{"compound": "Ni3Te4Ti", "space_group": "P-43m", "method": "r²SCAN", "K0 [GPa]": 42}
{"compound": "SrY2PtO5", "space_group": "P4/mbm", "method": "r²SCAN", "K0 [GPa]": 147}
{"compound": "Au3La2SnZn4", "space_group": "P-4m2", "method": "r²SCAN", "K0 [GPa]": 90}
{"compound": "GePd2Tb", "space_group": "Pnma", "method": "r²SCAN", "K0 [GPa]": 128}
{"compound": "PPtSm", "space_group": "P-6m2", "method": "r²SCAN", "K0 [GPa]": 134}
{"compound": "CaNi2Ga", "space_group": "R-3m", "method": "r²SCAN", "K0 [GPa]": 102}
{"compound": "AgMnInTe3", "space_group": "Cm", "method": "r²SCAN+rVV10", "K0 [GPa]": 43}
{"compound": "CuMg2Pd", "space_group": "P4/mmm", "method": "r²SCAN", "K0 [GPa]": 90}
{"compound": "Ca5Al2Ge2N8", "space_group": "Pbcn", "method": "r²SCAN", "K0 [GPa]": 128}
{"compound": "ScPd4CuGa2", "space_group": "P4/mmm", "method": "r²SCAN", "K0 [GPa]": 155}
{"compound": "Y2Zn17", "space_group": "R-3m", "method": "r²SCAN", "K0 [GPa]": 95}
{"compound": "AuNaTe", "space_group": "P63/mmc", "method": "r²SCAN+rVV10", "K0 [GPa]": 39}